Computed values

- SiGe:C (F-43m, N_C = 7.3×10²⁰ cm⁻³, 3.12% of Ge sites), ordered alloy, neutral dopants in a periodic supercell, undoped r2SCAN lattice parameters, without SOC: LAK on r2SCAN geometries (remark: not checked against measurements) band velocity relative to the undoped band's (corrected for the array's band folding, conduction band, at the level that one electron per dopant would reach) 0.93, spectral weight kept by the unfolded band (conduction band, at the level that one electron per dopant would reach) 74 %, share of the band on C (conduction band, at the level that one electron per dopant would reach) 3.4 %, share of the band on the replaced atom before doping (conduction band, at the level that one electron per dopant would reach) 1.7 %
- Nb2B3 [Cmcm]: DFT (PBEsol) (remark: not checked against measurements) product ρλ of resistivity and mean free path (constant mean free path, along a) 10.9 ×10⁻¹⁶ Ω m², product ρλ of resistivity and mean free path (constant mean free path, along b) 13.9 ×10⁻¹⁶ Ω m², product ρλ of resistivity and mean free path (constant mean free path, along c) 8.39 ×10⁻¹⁶ Ω m², product ρλ of resistivity and mean free path (constant mean free path, averaged over directions) 10.6 ×10⁻¹⁶ Ω m²
- (001) SnF4, reaction Sn* + F* + Hacac(g) → Sn(acac)* + HF(g) at a top Sn atom (originally bonded to 6 F), lateral cell area of 1.65 nm²: rev-vdW-DF2//r2SCAN+rVV10 (remark: not checked against measurements) reaction energy of the ligand's uptake -0.54 eV
- the reaction MoO2I* → MoOI* + O* on Mo(321): rev-vdW-DF2 (remark: this method puts whole depositions too far uphill) reaction energy (each species adsorbed separately) -0.78 eV